Computed values

Task: estimate the r²SCAN + transition-state theory result for H at an interstitial site in amorphous In-Ga-Zn oxide (In:Ga:Zn = 2:1:1 at. ratio) (171-atom sample no. 6) (remark: a learned potential made the glass; the activation energy is too high, to judge by measurements).
Answer: log10 of the defect's diffusivity in cm²/s (charge +1, at 100 °C) -17.3 and log10 of the defect's diffusivity in cm²/s (charge +1, at 200 °C) -14.3

Task: estimate the DD-PBE0 + transition-state theory with r²SCAN prefactors result for H at an interstitial site in amorphous In-Ga-Zn oxide (In:Ga:Zn = 2:3:1 at. ratio) (174-atom sample no. 6) (remark: a learned potential made the glass; the activation energy is too high, to judge by measurements).
Answer: log10 of the defect's diffusivity in cm²/s (charge +1, at 100 °C) -19.4, log10 of the defect's diffusivity in cm²/s (charge +1, at 200 °C) -15.7, log10 of the defect's diffusivity in cm²/s (charge +1, at 300 °C) -13.3 and log10 of the defect's diffusivity in cm²/s (charge +1, at 400 °C) -11.6

Task: estimate the r²SCAN + transition-state theory result for H_i in a-In-Ge-O (In:Ge = 5:1) (155-atom sample no. 1) (remark: a learned potential made the glass; the activation energy is too high, to judge by measurements on In-Ga-Zn oxides).
Answer: log10 of the defect's diffusivity in cm²/s (charge +1, at 100 °C) -13.1, log10 of the defect's diffusivity in cm²/s (charge +1, at 200 °C) -10.9, log10 of the defect's diffusivity in cm²/s (charge +1, at 300 °C) -9.4 and log10 of the defect's diffusivity in cm²/s (charge +1, at 400 °C) -8.4

Q: What does r²SCAN + transition-state theory give for H at an interstitial site in amorphous In-Ga-Zn oxide (In:Ga:Zn = 3:2:1 at. ratio) (174-atom sample no. 2) (remark: a learned potential made the glass; the activation energy is too high, to judge by measurements)?
A: The log10 of the defect's diffusivity in cm²/s (at 100 °C, Fermi level at the conduction band minimum, with trapping at charge -1) is -15.5.

Task: estimate the HSE06 + transition-state theory with r²SCAN prefactors result for oxygen vacancy in amorphous In–Ga–Zn–O (In:Ga:Zn = 1:3:2) (168-atom sample no. 1) (remark: a learned potential made the glass; not checked against measurements; corrected for the glass's own relaxation).
Answer: log10 of the defect's diffusivity in cm²/s (charge +2, at 100 °C) -22.5, log10 of the defect's diffusivity in cm²/s (charge +2, at 200 °C) -18.1, log10 of the defect's diffusivity in cm²/s (charge +2, at 300 °C) -15.2 and log10 of the defect's diffusivity in cm²/s (charge +2, at 400 °C) -13.2

Task: estimate the DD-PBE0 + transition-state theory with r²SCAN prefactors result for interstitial H in amorphous In-Sn-Zn oxide (In:Sn:Zn = 1:1:1) (150-atom sample no. 3) (remark: a learned potential made the glass; the activation energy is too high, to judge by measurements on In-Ga-Zn oxides).
Answer: log10 of the defect's diffusivity in cm²/s (charge +1, at 100 °C) -16.6, log10 of the defect's diffusivity in cm²/s (charge +1, at 200 °C) -13.8, log10 of the defect's diffusivity in cm²/s (charge +1, at 300 °C) -11.9 and log10 of the defect's diffusivity in cm²/s (charge +1, at 400 °C) -10.6